| Crystal | Space group | System | Theory | Remark | Result |
|---|---|---|---|---|---|
| C-type yttrium oxide | - | Ca$_{Y}$–N$_{O}$ complex, charge +2, spin 1, on the Y site with 6 O at a mean 2.28 Å, about C1 symmetry, nucleus: Y with 5 O at 2.16 to 2.31 Å and 1 N at 2.70 Å, 2.7 Å from the atom with the most spin | r2SCAN on HSE06 geometries | - | Voronoi atomic spin population ρ 0.012 electrons |
| ordered Hf$_{0.5}$Zr$_{0.5}$O$_{2}$ | Pc | Cr$_{Hf}$ center, polar orthorhombic phase, Hf and Zr in alternate (001) planes, charge -1, spin 3/2, about C1 symmetry, nucleus: Hf with 7 O at 2.04 to 2.26 Å, 3.43 Å from the atom with the most spin | hybrid DFT (HSE06) | - | Voronoi atomic spin population ρ 0.001 electrons; d-orbital spin population in the atom's PAW sphere 0.001 electrons |
| polar orthorhombic hafnium oxide | Pca2$_{1}$ | Ta$_{Hf}$–H$_{i}$ complex, charge -1, spin 1/2, about C1 symmetry, nucleus: Ta with 1 H at 1.82 Å and 7 O at 2.02 to 2.73 Å, part of the defect and with the most spin | PBEsol on HSE06 geometries | the electron may be partly the host's own | Voronoi atomic spin population ρ 0.574 electrons |
| 4H-silicon carbide | - | B$_{Si}$–Mg$_{Si}$ complex, 4H polytype, charge -2, spin 1/2, on the quasi-cubic site of Si and the quasi-cubic site of Si, about C1 symmetry, nucleus: Si with 4 C at 1.87 to 1.90 Å, 1.87 Å from the atom with the most spin | hybrid DFT (HSE06) | - | Voronoi atomic spin population ρ 0.006 electrons; net s-electron spin within the atom's projector augmented-wave sphere -0.004 electrons; p-projected spin magnetization within the atom's PAW sphere -0.007 electrons; d-orbital spin population in the atom's PAW sphere 0.011 electrons |
| beta-Ga2O3 | C2/m | Si on Ga's site next to Ti on Ga's site, charge +1, spin 1/2, on the Ga site with 4 O at a mean 1.84 Å and the Ga site with 6 O at a mean 2.00 Å, about Cs symmetry, nucleus: Si with 4 O at 1.64 to 1.65 Å, part of the defect, 3.31 Å from the atom with the most spin | r2SCAN on HSE06 geometries | - | Voronoi atomic spin population ρ 0.000 electrons |
| aluminum nitride | - | O$_{N}$–S$_{N}$ complex, charge +1, spin 1/2, about C1 symmetry, nucleus: Al with 2 N at 1.86 to 1.87 Å, 1 O at 1.97 Å and 1 S at 2.28 Å, with the most spin | PBEsol on HSE06 geometries | this charge is never the stable one | Voronoi atomic spin population ρ 0.273 electrons |
| α-alumina | R$\bar{3}$c | Ru$_{Al}$ center, charge +1, spin 1, about C1 symmetry, nucleus: Ru with 6 O at 1.93 to 1.99 Å, part of the defect and with the most spin | DD-PBE0 on HSE06 geometries | - | Voronoi atomic spin population ρ 1.598 electrons |
| gallium phosphide | - | Si$_{Ga}$–V$_{P}$ complex, charge -1, spin 1/2, about C1 symmetry, nucleus: P with 4 Ga at 2.35 to 2.39 Å, 2.39 Å from the atom with the most spin | r2SCAN on HSE06 geometries | a lower, rearranged state exists | Voronoi atomic spin population ρ 0.059 electrons |
| zinc-blende Si$_{0.5}$Ge$_{0.5}$ | - | Fe$_{Si}$ center, an ordered alloy, charge -2, spin 2, about Td symmetry, nucleus: Si with 4 Ge at 2.39 to 2.41 Å, 7.87 Å from the atom with the most spin, mean of 12 alike | PBEsol on HSE06 geometries | a mean over unlike nuclei or directions | Voronoi atomic spin population ρ 0.008 electrons |
| silicon | - | Ga$_{Si}$–S$_{Si}$ complex, charge 0, spin 1/2, about C3v symmetry, nucleus: Si with 4 Si at 2.36 Å, 5.88 Å from the atom with the most spin, mean of 3 alike | hybrid DFT (HSE06) | probably depends on the cell's size | Voronoi atomic spin population ρ 0.004 electrons; net s-electron spin within the atom's projector augmented-wave sphere 0.002 electrons; p-projected spin magnetization within the atom's PAW sphere 0.001 electrons |
| A-lanthanum oxide | - | F$_{O}$–Hf$_{La}$ complex, charge -1, spin 1/2, on the O site with 6 La at a mean 2.73 Å, about C1 symmetry, nucleus: F with 5 La at 2.59 to 2.95 Å and 2 O at 2.92 to 2.97 Å, part of the defect, 2.76 Å from the atom with the most spin | PBEsol on HSE06 geometries | the cell is far too small for this state | Voronoi atomic spin population ρ 0.002 electrons |
| quartz (silica) | P3$_{2}$21 | Hf$_{Si}$–S$_{O}$ complex, charge +1, spin 1/2, about C1 symmetry, nucleus: Si with 3 O at 1.60 Å and 1 S at 2.13 Å, 2.13 Å from the atom with the most spin | DD-PBE0 on HSE06 geometries | - | Voronoi atomic spin population ρ 0.008 electrons |
| rutile titanium dioxide | - | Os$_{Ti}$ center, charge +1, spin 3/2, about D2h symmetry, nucleus: Os with 6 O at 1.94 to 1.96 Å, part of the defect and with the most spin | hybrid DFT (HSE06) | - | Voronoi atomic spin population ρ 2.026 electrons; net s-electron spin within the atom's projector augmented-wave sphere 0.109 electrons; p-projected spin magnetization within the atom's PAW sphere 0.016 electrons; d-orbital spin population in the atom's PAW sphere 2.057 electrons; f-orbital spin population in the atom's PAW sphere -0.021 electrons |
| monoclinic zirconia | P2$_{1}$/c | N$_{O}$–Ti$_{Zr}$ complex, charge +2, spin 1/2, on the O site with 3 Zr at a mean 2.09 Å, about C1 symmetry, nucleus: Zr with 7 O at 2.07 to 2.28 Å, 3.12 Å from the atom with the most spin | hybrid DFT (HSE06) | - | Voronoi atomic spin population ρ 0.007 electrons; net s-electron spin within the atom's projector augmented-wave sphere 0.002 electrons; p-projected spin magnetization within the atom's PAW sphere 0.001 electrons; d-orbital spin population in the atom's PAW sphere 0.004 electrons |
| gallium nitride | - | Mn$_{Ga}$–S$_{N}$ complex, charge +1, spin 2, about Cs symmetry, nucleus: Mn with 3 N at 1.90 to 1.97 Å and 1 S at 2.34 Å, part of the defect and with the most spin | r2SCAN on HSE06 geometries | - | Voronoi atomic spin population ρ 3.664 electrons |
| carbon | Fd$\bar{3}$m | Al$_{C}$–Be$_{C}$ complex, charge 0, spin 1/2, about Cs symmetry, nucleus: Al with 6 C at 1.87 to 2.22 Å and 1 Be at 1.94 Å, part of the defect, 1.97 Å from the atom with the most spin | DD-PBE0 on HSE06 geometries | - | Voronoi atomic spin population ρ 0.049 electrons |
| gallium arsenide | - | Ir$_{Ga}$ center, charge +1, spin 1/2, about C3v symmetry, nucleus: Ga with 4 As at 2.44 to 2.48 Å, 4.08 Å from the atom with the most spin, mean of 3 alike | DD-PBE0 on HSE06 geometries | sensitive to the k-mesh | Voronoi atomic spin population ρ 0.033 electrons |